At the r2SCAN + spin-orbit coupling level, monoclinic GaFe2Cl8 (Cm, #8) shows a magnetic anisotropy constant K of 0.14 MJ/m³, a magnetic anisotropy ΔE of 0.12 meV per magnetic atom, a μ₀H_K of 0.94 T, a hardness parameter κ of 1.12, a theoretical limit of the magnetic energy product (BH)_max of 28 kJ/m³ and a spin magnetization of 0.38 T.
At the r2SCAN+rVV10 level, trigonal YPbNaBr6 (P-31c, #163) shows a Vzz at the Y nucleus of 0.045 ×10²¹ V/m², an yttrium electric field gradient (EFG) asymmetry parameter of 0.00, a Vzz at the Br nucleus of 14.8 ×10²¹ V/m², a bromine electric field gradient (EFG) asymmetry parameter of 0.66, an absolute value of eQV_zz/h at the bromine nucleus of 110 MHz and a highest Br NQR frequency of 59.1 MHz.
According to r2SCAN+rVV10, monoclinic Np3Na2RbS8 (Cm, #8) has a nearest-neighbour Np–S distance of 2.58 angstrom, a nearest-neighbour Na–S distance of 2.73 angstrom and a nearest-neighbour Rb–S distance of 2.98 angstrom.
At the r2SCAN+rVV10 level, triclinic TcHg2TlCl8 (P-1, #2) shows a hole effective mass along a direction 26° from [011] of 1.4 m_0 and a hole effective mass along a direction 26° from [11−1] of 3.9 m_0.